Simulation summary

ωB97M-V//ωB97X-D3(BJ) gives gaseous Ni(dmae) (name: (2-dimethylaminoethoxo)nickel) (remark: not checked against measurements; a ground state's spin is unsure) an adiabatic electron affinity of 0.24 eV. HSE06 on r²SCAN geometries gives an O atom (bonded to 3 In; 3.95 Å from the defect) at an O vacancy holding one H (charge -1; as H on metal; the missing O was bonded to 4 In; nearest metals In at 2.0 Å, In at 2.2 Å, In at 2.3 Å, In at 2.6 Å and Zn at 3.5 Å) in indium zinc oxide (amorphous, 2 In per 1 Zn) (remark: such values missed their lab check; a learned potential made the glass; it may ionize in a larger cell; metals trap two of the electrons, and in HSE06 such forms are almost never as stable as charge +1) a ¹⁷O quadrupolar coupling constant C_Q of 4.36 MHz. PBEsol ΔSCF on r²SCAN+rVV10 geometries gives a Hf atom (bonded to 4 N, and to 2 Ge of the surface) of intact adsorbed Hf(NMe2)4 on p(2×2) asymmetric-dimer reconstruction of clean Ge(100) (surface concentration Γ = 0.78 nm⁻²) (remark: not checked against measurements; less sure, as electrons probably drifted into a level that the hole pulls down; less sure for a transition metal in a compound) a Hf 4f7/2 binding energy shift relative to Hf bonded to 4 N in gas-phase Hf(NMe2)4 of 0.74 eV. optB88-vdW//rev-vdW-DF2 gives H atom adsorbed on the mixed Al/Rh-terminated RhAl(110) surface with 11.9 H/nm² preadsorbed (1.01 nm² of surface per periodic cell) (remark: the same calculation in rev-vdW-DF2 missed its lab check on clean surfaces) an energy of formation from H2(g) of -0.05 eV and an adsorption energy difference from the bare surface (positive if weaker) of 0.38 eV. rev-vdW-DF2 gives the reaction Si2Cl6* → 2 SiCl3* on Si-terminated Mo3Si(110) precovered with 3.0 N(CH3)2 per nm² (1.35 nm² of surface per periodic cell) (remark: this method missed its lab check on clean surfaces' barriers; the layer rearranges into a higher form than its reference, and a lower one may exist; no saddle was found on the path) a proposed-path barrier height above the adsorbed initial state of 1.08 eV and a top of the proposed energy profile, with the gas-phase reactant as the zero of energy of 0.63 eV. harmonic transition-state theory on r²SCAN+rVV10//rev-vdW-DF2 gives the reaction Ir(EtCp)(chd)* → Ir(chd)* + (EtCp)* on Ir(111) precovered with 5.6 CO per nm² (1.61 nm² cell, chd: 1,3-cyclohexadiene) (remark: the same calculation in rev-vdW-DF2 missed its lab check on clean surfaces' barriers; DFT didn't follow the whole path; the saddle is mainly another motion than the bond's breaking; may be too fast, as any rise to the separated fragments isn't counted) a log10 k_f(200 °C) in s⁻¹ of 8.0, a log10 k_f(300 °C) in s⁻¹ of 8.4 and a log10 k_f(400 °C) in s⁻¹ of 8.7. HSE06 on r²SCAN+rVV10 geometries predicts that substitutionally doped 2H-MoTe2 (P63/mmc, Re on Mo, site fraction 12.5%, N_Re = 1.6×10²¹ cm⁻³) (bulk, neutral dopants in a periodic supercell, pristine r2SCAN+rVV10 lattice constants, C2v site symmetry, SOC neglected) (remark: not checked against measurements; another form is close in energy, and other methods may prefer it) has a calculated VBM-referenced mean energy of the in-gap impurity band (IB) for majority spin of 0.41 eV, a calculated offset from the valence band maximum to the bottom of the majority-spin in-gap dopant band of 0.16 eV, a calculated top of the majority-spin in-gap impurity band relative to the VBM of 0.49 eV, a fractional occupancy f of the majority-spin impurity band within the gap of 100 %, a fraction of the majority-spin in-gap impurity band localized on Re of 27 % and a fraction of the majority-spin in-gap impurity band localized on the nearest neighbors of Re of 16 %. r²SCAN on HSE06 geometries predicts that the Si-Hf pair (Si_Al–Hf_Al) in θ-Al2O3 (space group C2/m, no. 12) (charge -1, spin 1/2, on the Al site with 4 O at a mean 1.77 Å and the Al site with 6 O at a mean 1.93 Å, about Cs symmetry, nucleus: Si with 4 O at 1.68 to 2.11 Å, part of the defect, 2.63 Å from the atom with the most spin) has a Voronoi spin population of the atom of 0.013 electrons. ωB97M-V//ωB97X-D3(BJ) predicts that the reactant complex of the gas-phase protolysis Sc(CH3O)Cl2 + CH3OH → Sc(CH3O)2Cl + HCl (singlet) (remark: not checked against measurements) has a ΔH_298 with respect to the isolated reactants of -122.1 kJ mol⁻¹. r²SCAN predicts that N_S at the S core of the 30° Shockley partial dislocation in zinc sulfide (ZnS) (space group F-43m, no. 216) (Burgers vector 1/6⟨112⟩, line along ⟨110⟩, glide plane (111), core structure: glide set, unreconstructed, one defect per 15.2 Å of line) (remark: this method missed its lab check in Si; includes the potential of a charged line, which depends on the cell) has an E_b to the dislocation (E_b > 0 attractive), E_F − E_VBM = 0.99 eV of 0.35 eV and an E_b to the dislocation (E_b > 0 attractive), E_F − E_VBM = 2.47 eV of -0.41 eV. r²SCAN-D4/SMD//B3LYP-D4 gives acid hydrolysis of the Si–C bond in the low-k organosilicate cluster model Si(OH)3-CH3 by aqueous H3O⁺ (no additional explicit waters, 1 M etchant, direct pathway without adduct formation) (remark: this method missed its lab check; with so few waters the separated reactants lie too high, so the etchant seems too reactive) a Gibbs free energy change from the isolated reactants to the first transition state, which involves hydrogen transfer, at 25 °C of 105.5 kJ mol⁻¹, a relative Gibbs energy of the intermediate (bond unbroken, 25 °C, separated reactants = 0) of 88.8 kJ mol⁻¹, a Gibbs energy of the second transition state relative to the separated reactants (Si-O forms and Si-C breaks, 25 °C) of 106.5 kJ/mol and a relative Gibbs energy of the post-reaction complex (25 °C, separated reactants as zero) of -42.9 kJ mol⁻¹. HSE06 predicts that interstitial Ga diffusion in zircon-type ZrSiO4 (path: the lowest for long-range travel along one line, charge +3) (remark: not checked against measurements) has a ΔP_min, lowest principal value of the transition-state elastic dipole tensor less the orientational average of the ground-state one (P > 0 for expansion) of 0.2 eV, a second-largest eigenvalue of the migration dipole tensor P_sad − ⟨P_gs⟩, ground state averaged over its orientations, positive sign for dilation of 2.8 eV and a max. principal value of the migration dipole tensor, transition state minus orientational average of the ground state (> 0 for expansion) of 3.4 eV.